First-principles data

TASK run on rhombohedral Li2KAsBr6(11-20) slab (R-3, #148), film thickness 13.4 Å finished: electron affinity = 3.62 eV
HSEsol run on tetragonal Ga6Sr (P4/mmm, #123), V_Ga^0 (5-fold site), 28 atoms/cell finished: density of states within about 0.4 eV of the Fermi level = 0.269 states/eV per atom